First-principles data

Crystal; Space group; Functional; Result
CsTe2S4; P21/c; HSE06; "calculated lowest direct bandgap 1.53 eV; calculated Eg (with SOC) 1.52 eV"
ordered Ga0.5Al0.5Sb; R3m; HSEsol; "calculated lowest direct bandgap 1.04 eV; calculated Eg (with SOC) 0.81 eV; mass per unit volume 4.97 g/cc; decomposition energy ΔEd (compound minus competing phases) 3 meV atom⁻¹"
cubic K2Sn2O3; -; HSE06; "calculated lowest direct bandgap 1.79 eV; calculated Eg (with SOC) 1.65 eV"
Ba2PBr; R-3m; HSE06; calculated lowest direct bandgap 1.88 eV